Computed values

YHBr2 [R3m]; r2SCAN+rVV10; electron effective mass m* 1.30 m_e
CsPO2S [P2_1/c]; r2SCAN; electron effective mass m* 0.46 m_e
NbOBr3 [P-421m]; r2SCAN+rVV10; electron effective mass m* 5.70 m_e
NiPdGaF6 (nickel palladium gallium fluoride) [C2/c]; r2SCAN+U; electron effective mass m* 6.80 m_e